At the scalar-relativistic PBE0 level, the phosphorus–scandium neutral-atom pair in isolation (lowest electronic state found, relative to the separate atoms) (remark: not checked against measurements) shows an interatomic potential at 1.6 Å of 3.569 eV, an interatomic potential at 1.8 Å of -0.714 eV and an interatomic potential at 2 Å of -2.449 eV.
At the transition-state theory on r²SCAN+rVV10 level, the etch step (*Si)3Si• + CF4(g) → (*Si)3SiF + CF3(g) (the dangling bond taking F from CF4) on (111)-oriented silicon in which every top surface atom carries one H atom (1.15 nm² cell) (remark: this method missed its lab check on barriers; semilocal DFT tends to lower or remove radicals' barriers) shows a log10 of the reaction rate per free site in s⁻¹ from the gas phase at 1 Torr and 25 °C of -16.0, a log10 of the reaction rate per free site in s⁻¹ from the gas phase at 1 Torr and 250 °C of -7.6, a log10 of the reaction rate per free site in s⁻¹ from the gas phase at 1 Torr and 600 °C of -2.9 and a log10 of the rate constant in s⁻¹ for reaction from the adsorbed state at 25 °C of -7.9.
At the scalar-relativistic r²SCAN level, the sodium–rhenium neutral-atom pair in isolation (lowest electronic state found) shows an ε_HOMO(R = 0.25 Å) of -5.67 eV, an ε_HOMO(R = 0.3 Å) of -5.62 eV, an ε_HOMO(R = 0.35 Å) of -5.39 eV, an ε_HOMO(R = 0.4 Å) of -5.12 eV, an ε_HOMO(R = 0.45 Å) of -4.85 eV and an ε_HOMO(R = 0.5 Å) of -4.38 eV.
According to r²SCAN-D4//ωB97X-D3(BJ), the loss of F⁻ from SiFCl₃ on gas-phase electron attachment to leave neutral SiCl₃ (remark: not checked against measurements) has a thermochemical threshold at 0 K of 3.14 eV.
According to rev-vdW-DF2 with HSE06 band edges, a W atom occupying a Hf lattice site in HfZrO₄ (space group P2₁) (an ordered alloy, with the pure elements as reservoirs) (remark: not checked against measurements) has a defect formation energy at mid-gap of 5.02 eV and a preferred defect charge q with the electron chemical potential at mid-gap of 2 e.
At the rev-vdW-DF2 level, SiBrCH₃(a) → SiCH₃(a) + Br(a) on the Si-terminated (110) face of Mo₃Si (remark: this method missed its lab check) shows an E_a from the adsorbed reactant of 0.18 eV.
At the optB86b-vdW on r²SCAN geometries level, Ta dissolved in CuAl₂ (space group I4/mcm) (rich limits set by the pure elements or spontaneous vacancies, ignoring other compounds) (remark: the same calculation in r2SCAN missed its lab check) shows an activation energy for Al-vacancy-mediated diffusion at equilibrium under Cu-rich conditions, referenced to the most stable site of 1.88 eV and an activation energy for Al-vacancy-mediated diffusion at equilibrium under Al-rich conditions, referenced to the most stable site of 2.12 eV.
According to PBE0-D3(BJ)/SMD//B3LYP-D4, the aqueous cleavage of the Si-O bond of Si(OH)F2-OSi(OH)3 (a cluster model of SiO2) by HF2⁻ with NH4⁺ (3 further explicit waters, etchant at 1 mol/L, its parts already together, associative path) (remark: this method missed its lab check) has a free energy of the pre-reaction complex with respect to the isolated reactants at 25 °C of -4.7 kJ/mol, a G_rel of the 1st TS (forming Si–F bond, 25 °C, zero at separated reactants) of 18.4 kJ/mol, a relative Gibbs energy of intermediate 1 (adduct, 25 °C, separated reactants = 0) of -5.6 kJ/mol, a ΔG(TS2, Si–F formation + H transfer) vs. separated reactants at 25 °C of 35.0 kJ/mol, a ΔG(separated reactants → adduct Int2) at 25 °C of 19.2 kJ/mol and a ΔG(separated reactants → adduct IM3) at 25 °C of 7.4 kJ/mol.
At the ωB97X-D3(BJ) level, gaseous Bi(NH2)⁻ (doublet, anion of: amidobismuth) shows a Bi partial atomic charge (Hirshfeld) of -0.67 e, a total Hirshfeld charge of the coordinated NH2 group of -0.33 e, a Hirshfeld N_α − N_β for the Bi atom of 0.92 and a Hirshfeld-integrated spin density on the amide (NH2) ligand of 0.08.
According to transition-state theory on optB88-vdW//r²SCAN+rVV10, the reaction HfCp(NMe2)3 → C11H22HfN3* + H* (by C-H scission; HfCp(NMe2)3 = (cyclopentadienyl)tris(dimethylamido)hafnium) at a full inhibitor layer of iodoethane (bound by EtI → C2H5* + I*; 2.7 per nm²), less one molecule per cell, on clean Cu(111) (1.48 nm² cell, gas at 10 Pa) (remark: not checked against measurements; a product has no bond to the surface, and might desorb; assumes that the H is carried off; with estimated vibrations) has a log10 of the net rate per site in s⁻¹ at 150 °C, ignoring competing reactions of 3.9, a log10 of the net rate per site in s⁻¹ at 250 °C, ignoring competing reactions of 2.9 and a log10 of the net rate per site in s⁻¹ at 350 °C, ignoring competing reactions of 2.1.
According to GGA-PBEsol, the coincidence interface of Ru(0001) with N-terminated WC-type TaN(0001) (matched at 16:13 surface cells, rotated by 13.9°, TaN strained by 2.2% and 2.2%) (remark: not checked against measurements; an idealized interface; its electronic or magnetic state is unsure) has a work of separation for cohesive failure in the Ru, leaving its interfacial layer bonded to the other side of 6.33 J/m^2.
At the RPBE-D3//r²SCAN+rVV10 level, SiI₄ adsorbed on hydroxylated monoclinic HfO₂(1̄11) with 2.3 × 10¹⁴ terminal and 2.3 × 10¹⁴ bridging OH per cm² (coverage 0.76 per nm², reacted: split into SiI3 (on Hf and O) and I (on Hf), 1 I-Si bond opened) (remark: not checked against measurements; other products may be lower) shows an energy change on reactive adsorption of the gas-phase molecule (negative if exothermic) of -2.21 eV.